## the reaction MoO2(acac)2* → MoO(acac)2* + O* on Mo(110) precovered with 4.6 NH per nm², 1.75 nm² cell, acac: acetylacetonate
r²SCAN+rVV10//rev-vdW-DF2 results
remark: the same calculation in rev-vdW-DF2 missed its lab check on clean surfaces' barriers; the barrier may be too high, as the path starts above the reactants' lowest state; the layer rearranges into a higher form than its reference, and a lower one may exist; it binds differently on the clean surface
ΔE_TS relative to the clean surface (gas-phase reference for both): 0.97 eV

## RuTi in Pm3̄m, vacancy-assisted lanthanum migration, starting from La_Ru + V_Ru, lowest-energy pair with La moved to the Ti site
r2SCAN meta-GGA results
remark: not checked against measurements; a structure wasn't relaxed in its final electronic state; may not be converged with the cell's size; the host rearranges differently round the pair and the lone vacancy
solute–vacancy binding energy (positive = attractive): 1.47 eV

## AlClF2 adsorbed on Al-terminated D023-ZrAl3(110)
detailed balance with unit sticking on optB88-vdW//rev-vdW-DF2 results
remark: the same calculation in rev-vdW-DF2 missed its lab check on binding energies
log10 of the rate constant for desorption in s⁻¹ at 200 °C: -7.0
log10 of the rate constant for desorption in s⁻¹ at 300 °C: -2.8
log10 of the rate constant for desorption in s⁻¹ at 400 °C: 0.1

## Ge dangling bond (backed by three Si) with added OH near the interface of SiO2 on relaxed Si0.75Ge0.25(001), z = 0.6 Å into Si₀.₇₅Ge₀.₂₅, with z = 0 at interface 2
r2SCAN meta-GGA results
remark: one site in one model; the site was built around H, so may be tight; a lower structure may be missing; not checked against measurements
binding energy with respect to a gas-phase OH radical, positive when bound, with charge q = 0 before and after: 3.75 eV
ΔE_b (positive if bound) relative to a free OH radical for E_F = E_VBM(Si₀.₇₅Ge₀.₂₅): 3.75 eV
E_b (>0 bound, free OH radical reference) at midgap E_F of Si₀.₇₅Ge₀.₂₅: 3.48 eV
energy released on binding a free OH radical, E_F at the CBM of Si₀.₇₅Ge₀.₂₅: 3.15 eV

## EtOH adsorbed on α-cristobalite SiO2(101) with 4.9 OCH3 per nm², intact molecule, surface coverage 0.61 nm^-2
HSE06-D3//r²SCAN+rVV10 results
remark: not checked against measurements; distant slab atoms move, so it may depend on the cell's size
E_ad (negative values indicate attraction to the surface): -0.45 eV

## H* on Al/Rh-terminated RhAl(110) with 5.9 Al(CH₃)* per nm², periodic surface cell of 1.01 square nanometres
rev-vdW-DF2 results
nearest-neighbour H_ads–Rh_surf distance: 1.83 Å

## HI on F/Rh(111) at an F precoverage of 11.9 atoms/nm², periodic surface cell of 1.01 square nanometres
rev-vdW-DF2 results
remark: an adsorbed state may be short-lived
nearest-neighbour I_ads–Rh_surf distance: 2.65 Å
intra-adsorbate I–H bond length: 1.65 Å

## InGaZnO₄ (amorphous, low density, 4.75 g/cm³), O atom (of a hydroxyl; neighbours Ga at 1.87 Å (which has 4 O), In at 2.21 Å (6 O); H at 0.964 Å; 0.96 Å from the defect) at interstitial H (charge +1; as a hydroxyl; nearest metals Ga at 2.4 Å, In at 2.7 Å, Ga at 3.3 Å, Zn at 3.5 Å and Ga at 3.7 Å), 1 eV broadening, energies calibrated against the measured ZnO peak
r²SCAN with half a core hole results
remark: such values missed their lab check; a learned potential made the glass
O K-edge XANES onset energy at σ = 0.25 Mb: 534.62 eV
center of gravity of the O K-edge absorption from 528 to 548 eV: 540.27 eV
energy position of peak 1 of 2 in the O K-edge X-ray absorption near-edge structure: 536.7 eV
photon energy of O K-edge absorption peak 2 of 2: 541.3 eV

## S-covered Au(100) at a coverage of 5.9 S atoms/nm², starting from the clean surface, reaction S(g) → S(surface), in-plane supercell area: 1.34 nm2
r²SCAN+rVV10 results
remark: this method missed its lab check; a rebuilt layer, which a real surface needn't reach
ΔE_r averaged over coverage from 0 to this value: -3.70 eV

## non-crystalline In–Ga–Zn oxide with [In]:[Ga]:[Zn] = 3:1:2, O atom (bonded to 3 In and 1 Zn; 2.97 Å from the defect) at an O vacancy (charge 0; the missing O was bonded to 3 In; nearest metals In at 1.9 Å, In at 1.9 Å, In at 2.3 Å, Zn at 3.5 Å and Zn at 3.5 Å)
HSE06 on r²SCAN geometries results
remark: such values missed their lab check; a learned potential made the glass
nuclear quadrupole coupling constant C_Q of ¹⁷O: -2.87 MHz

## the aqueous cleavage of the Si-O bond of SiH(GeH3)2-OH (a cluster model of SiGe) by acid hydrolysis with H3O⁺, 3 further explicit waters, etchant at 1 mol/L, associative path
LC-ωPBE-D3(BJ)/SMD//B3LYP-D4 results
remark: this method missed its lab check; the change with temperature is unreliable; probably too high, as the hydronium must stay beside the bond
log₁₀(k_TST/s⁻¹) per bond (80 °C, [etchant] = 1 M): 3.2
log₁₀(k_TST/s⁻¹) per bond (160 °C, [etchant] = 1 M): 3.3

## bare (001) surface of C54-TiSi₂, surface Ti atom (bonded to 8 Si, and to Cl of the adsorbate; 0.1 Å above the adsorbate-free surface's top heavy atom; one of 2 alike) beside reacted SiCl2 (split into Si (on Si and Ti) and 2 × Cl (on Ti)), at a coverage of 0.64/nm²
PBEsol ΔSCF on r²SCAN+rVV10 geometries results
remark: its lab check passed, but had no case like this; the thin slab distorts; the surface is metastable, as it has a lower form; other products may be lower
Ti 2p3/2 CLS relative to the substrate component: 0.81 eV

## monoclinic ZrO2 in P21/c, Ge on Zr's site next to N on O's site, charge +4, at a 3-fold site of O, C1 symmetry, atom: the defect's N, with 2 O, 1 Ge and 1 Zr as neighbours
r2SCAN meta-GGA results
largest wavenumber from the one-atom partial Hessian (rest of the lattice frozen): 1014 cm^-1
ν̃_E (intermediate-stiffness axis, all other atoms fixed): 854 cm^-1
single-atom vibrational frequency in the softest direction with all other atoms frozen: 460 cm^-1

## zinc-blende InP in F4̄3m, gallium substitutional on phosphorus, charge +3, spin 1/2, about Cs symmetry, nucleus: P with 4 In at 2.54 to 2.56 Å, 7.23 Å from the atom with the most spin, mean of 2 alike
HSE06 hybrid DFT results
remark: this charge is never the stable one; the isotropic part lacks core polarization
³¹P Fermi contact hyperfine constant: 19.2 MHz
axial hyperfine parameter b of phosphorus-31 (with A∥ = a + 2b): 5.94 MHz

## Ge(111), with one H on each top Ge atom, etch step (*Ge)GeF3 + H2O(g) → *GeH + GeF3(OH)(g) (H2O breaking the last Ge-Ge back bond; once the site has reacted with 2 HF), 1.25 nm² cell
RPBE//r²SCAN+rVV10 results
remark: r2SCAN+rVV10 missed its lab check on barriers; may include the relief of strain in an etched pit
reverse activation energy relative to the adsorbed products: 1.40 eV

## hydroxylated m-HfO₂(1̄11) with 2.3 terminal OH, 2.3 bridging OH and 2.3 H₂O per nm², surface O atom (bonded to H and 3 Hf; donating an H bond to O; 1.5 Å below the adsorbate-free surface's top heavy atom) beside reacted acetylacetone (enol) (split into C5H7O2 (on Hf) and H (on O)), at a coverage of 0.76/nm²
PBEsol ΔSCF on r²SCAN+rVV10 geometries results
remark: its lab check passed, but had no case like this; other products may be lower
O 1s binding energy (referenced to the vacuum level of the adsorbate-free surface, calibrated to one measured line): 536.35 eV
O 1s CLS relative to the substrate component: 1.47 eV